First-principles data

1. Ba4MgS5 in R-3m, same cell size and shape as Ba4MgSe5: HSE06 theoretical E_g^dir 3.158 eV
2. ilmenite-type ZnSiO3, ε_[1-100] = -0.75%, uniaxial: r2SCANh theoretical E_g^dir 5.915 eV
3. FrAg4Br5 in Immm, on the lattice of FrK4Br5: PBEsol theoretical E_g^dir 0.437 eV
4. In5P3AsSb in Cm, +2.25% (001) biaxial strain, out-of-plane dimension fixed: GW (G0W0 from HSE06) theoretical E_g^dir 0.513 eV
5. sinoite (Si2N2O), ε_[001] = -0.5%, uniaxial: GLLB-SC theoretical E_g^dir 8.192 eV
6. Ba3In2O6 in I4/mmm, shear strain of +4.5% between the [110] and [001] directions: HSE06 theoretical E_g^dir 2.880 eV, strain energy E_s 4.560 meV/atom, σ_shear 1.880 GPa
7. MgB2GeN4 in I-42m, ε_[100] = +2.4%, uniaxial: GW (G0W0 from HSE06) theoretical E_g^dir 4.755 eV
8. K2PbGeBr6 in R3, pressure: 1.5 GPa: HSE06 theoretical E_g^dir 2.344 eV
9. Zn4SSeTe2 in Cm, under uniaxial strain of +3% in the [010] direction, other dimensions fixed: LDA theoretical E_g^dir 0.251 eV
10. K2CaCdP2 in P-4m2: HSE06 theoretical E_g^dir 1.767 eV
11. Na6OPo2 in P-3m1: HSE06 theoretical E_g^dir 1.644 eV
12. InGaZnO4 in R3m, ε_[11-20] = -4.5%, uniaxial: optB88-vdW theoretical E_g^dir 0.981 eV [lab value: unstrained InGaZnO4 (R-3m): band gap 3.5 eV (single crystal)]
13. Na2ThSb2 in P-3m1: HISS+SOC theoretical E_g^dir 1.610 eV
14. RbNaMg2As2 in P4mm, same cell size and shape as KNaMg2As2: HSE06 theoretical E_g^dir 1.742 eV
15. hexagonal GeSb4Te7 in P-3m1, +1.5% uniaxial strain along [11-20], other dimensions held: MGGAC theoretical E_g^dir 0.491 eV
16. PNO in Cc, +3% (001) biaxial strain, out-of-plane dimension fixed: HSE06 theoretical E_g^dir 6.852 eV, strain energy E_s 6.692 meV/atom, half-trace of the in-plane stress tensor (compression negative) 3.057 GPa
17. TlPbTeBr in R3m, same cell size and shape as TlPbTeCl: DSH theoretical E_g^dir 1.290 eV
18. LiLaRhSb in F-43m: r2SCAN theoretical E_g^dir 1.005 eV
19. HgF2 in Pnma: DD-RSH-CAM theoretical E_g^dir 5.066 eV
20. MgCd2HgS4 in Pm, ε_[001] = +2.4%, uniaxial: r2SCAN theoretical E_g^dir 1.458 eV
21. CsAuF6 in R-3: r2SCAN+D3(BJ)-ATM theoretical E_g^dir 2.939 eV
22. GaP in P42/mnm: MGGAC theoretical E_g^dir 2.120 eV [lab value: GaP (F-43m): smallest direct gap 2.88 eV (0 K, optical absorption)]
23. AlBN2 in Pmc21: vdW-DF3-opt2 theoretical E_g^dir 4.589 eV
24. LiBaBi in P63/mmc, same cell size and shape as LiBaSb: r2SCAN theoretical E_g^dir 1.041 eV
25. Al2Se2Te in I41md, -1.5% uniaxial strain along [100]: r2SCAN theoretical E_g^dir 3.043 eV
26. rhombohedral BaBiO3 in R-3, +0.8% uniaxial strain along [0001]: optB88-vdW (remark: doubtful: the gap is so narrow that the bands may be crossed or inverted) theoretical E_g^dir 0.785 eV
27. Na2Ga2O2SSe in Pm, -2% biaxial strain in the (001) plane: GW (G0W0 from PBE) theoretical E_g^dir 4.067 eV
28. Cs2PbCl2At2 in I4/mmm, ε_[110] = +2%, uniaxial: B3LYP theoretical E_g^dir 3.434 eV
29. K2CdSnS4 in I-42m, pressure: 6 GPa: DSH theoretical E_g^dir 4.089 eV
30. In2AlAsSb2 in I-4m2, +3% biaxial strain parallel to (001): TPSSh theoretical E_g^dir 0.370 eV
31. Cu2Ga2SeTe3 in C2: HSE06 theoretical E_g^dir 1.300 eV
32. CsO in Cmce: DD-r2SCANH+SOC theoretical E_g^dir 4.828 eV